In3P2As in #156, (0001) biaxial strain, ε∥ = +1.5%, ε⊥ = 0 by GFN1-xTB (tight binding) → frequency of the lowest Γ-point optical mode (negative values denote imaginary frequencies) 32.88 cm-1
AlTaO4 in #60, (010) biaxial strain, ε∥ = +1.6%, ε⊥ = 0 by MACE-MPA-0 (machine-learned potential) → frequency of the lowest Γ-point optical mode (negative values denote imaginary frequencies) 72.54 cm-1
FeNi2 in #139 by SevenNet-l3i5 (machine-learned potential) → frequency of the lowest Γ-point optical mode (negative values denote imaginary frequencies) 158.9 cm-1
ferroelectric CsH2PO4 by DFT (r2SCAN) → frequency of the lowest Γ-point optical mode (negative values denote imaginary frequencies) 44.77 cm-1, orientationally averaged electronic relative permittivity εr,∞ 2.313, long-wavelength index of refraction (isotropic average) 1.521; vs lab value: CsH2PO4 (P21/m): refractive index = 1.524 (at 589 nm, greatest principal value, optical microscopy)
Li2O in Fm-3m, -2% biaxial strain in the (111) plane by PBE+D3(BJ) → frequency of the lowest Γ-point optical mode (negative values denote imaginary frequencies) 474.1 cm-1
Ga6Se7 in P21/m by PET-OMAD-S (machine-learned potential) (remark: doubtful: it relaxed to a cell whose proportions differ from the given one's by over 8%) → frequency of the lowest Γ-point optical mode (negative values denote imaginary frequencies) 20.29 cm-1
AuSbF4 in #65 by PET-MAD-S 1.6+D3(BJ) (machine-learned potential) → frequency of the lowest Γ-point optical mode (negative values denote imaginary frequencies) -245.2 cm-1
ordered Sc0.75Al0.25N in #47 by DFT (PBEsol) (remark: doubtful: two programs disagree under PBEsol) → frequency of the lowest Γ-point optical mode (negative values denote imaginary frequencies) 114.5 cm-1
HfTeF2 in P4/mmm by MS2 (remark: doubtful) → frequency of the lowest Γ-point optical mode (negative values denote imaginary frequencies) -96.70 cm-1
ZrZn3 in Fm-3m by DFT (PBE) (remark: doubtful) → frequency of the lowest Γ-point optical mode (negative values denote imaginary frequencies) 133.8 cm-1
Sc5InN6 in #10, uniaxial strain ∥ [010]: -1% by MACE-MPA-0 (machine-learned potential) → frequency of the lowest Γ-point optical mode (negative values denote imaginary frequencies) 124.9 cm-1
HfZr4CN4 in #44 by PET-OMAD-S (machine-learned potential) → frequency of the lowest Γ-point optical mode (negative values denote imaginary frequencies) 112.1 cm-1
Ag2SiF6 in #225 by SevenNet-0 (machine-learned potential) → frequency of the lowest Γ-point optical mode (negative values denote imaginary frequencies) -98.71 cm-1
zinc-blende GaN in F-43m, +0.8% biaxial strain in the (001) plane by DFT (PBEsol) → frequency of the lowest Γ-point optical mode (negative values denote imaginary frequencies) 525.3 cm-1, orientationally averaged electronic relative permittivity εr,∞ 5.993; vs lab value: unstrained GaN (zinc blende, F-43m): electronic permittivity = 5.35 (single crystal, 300 K)
WNbMo2 in #10 by PET-OMAD-S (machine-learned potential) → frequency of the lowest Γ-point optical mode (negative values denote imaginary frequencies) 151.7 cm-1
orthorhombic MgSiN2 by PET-OMat-S (machine-learned potential) → frequency of the lowest Γ-point optical mode (negative values denote imaginary frequencies) 212.9 cm-1
SiO2 in #180, uniaxial strain ∥ [0001]: +0.5% by vdW-DF2 → frequency of the lowest Γ-point optical mode (negative values denote imaginary frequencies) -63.23 cm-1
wurtzite BN by DFT (PBEsol) → frequency of the lowest Γ-point optical mode (negative values denote imaginary frequencies) 468.1 cm-1
CuInSe2 in #115 by optB88-vdW → frequency of the lowest Γ-point optical mode (negative values denote imaginary frequencies) 50.15 cm-1
B2 NiAl, uniaxial strain ∥ [001]: +2.4% by EAM (force field) → frequency of the lowest Γ-point optical mode (negative values denote imaginary frequencies) 320.0 cm-1
ordered WSe0.25Te1.75 in #156 by rVV10 → frequency of the lowest Γ-point optical mode (negative values denote imaginary frequencies) 14.11 cm-1
PdCoGeSi in #99 by SevenNet-l3i5 (machine-learned potential) (remark: doubtful: it relaxed to a cell whose proportions differ from the given one's by over 8%) → frequency of the lowest Γ-point optical mode (negative values denote imaginary frequencies) 86.01 cm-1
LaH2F in #191, uniaxial strain ∥ [11-20]: +2% by DFT (PBEsol) → frequency of the lowest Γ-point optical mode (negative values denote imaginary frequencies) 47.77 cm-1, orientationally averaged electronic relative permittivity εr,∞ 3.992
B2 RuAl in #221, (001) biaxial strain, ε∥ = +2.4%, ε⊥ = 0 by DFT (r2SCAN) → frequency of the lowest Γ-point optical mode (negative values denote imaginary frequencies) 293.1 cm-1
chalcopyrite CuGaSe2 in #122 by WC → frequency of the lowest Γ-point optical mode (negative values denote imaginary frequencies) 48.67 cm-1
YScAlN3 in P3m1 by DFT (r2SCAN) → frequency of the lowest Γ-point optical mode (negative values denote imaginary frequencies) 147.2 cm-1
Ba2YNbO6 in Fm-3m, -2% biaxial strain in the (111) plane by DFT (PBEsol) → frequency of the lowest Γ-point optical mode (negative values denote imaginary frequencies) -112.7 cm-1, orientationally averaged electronic relative permittivity εr,∞ 4.891, long-wavelength index of refraction (isotropic average) 2.212, double refraction (ne − no) 0.007
AgCuAl2 in #10, +2.4% equibiaxial strain in (001) by DFT (PBE) → frequency of the lowest Γ-point optical mode (negative values denote imaginary frequencies) 92.79 cm-1
SrMnSn2 in I4/mmm by MACE-MPA-0 (machine-learned potential) (remark: not the ground state) → frequency of the lowest Γ-point optical mode (negative values denote imaginary frequencies) 13.74 cm-1
ZrC in #194, 15 GPa by PET-OMat-S (machine-learned potential) → frequency of the lowest Γ-point optical mode (negative values denote imaginary frequencies) 220.4 cm-1
GaAlAsSb in P3m1, -1.5% biaxial strain in the (0001) plane by DFT (PBE) → frequency of the lowest Γ-point optical mode (negative values denote imaginary frequencies) 47.15 cm-1
NiPd3Ge4 in #6 by MACE-MPA-0 (machine-learned potential) → frequency of the lowest Γ-point optical mode (negative values denote imaginary frequencies) 78.45 cm-1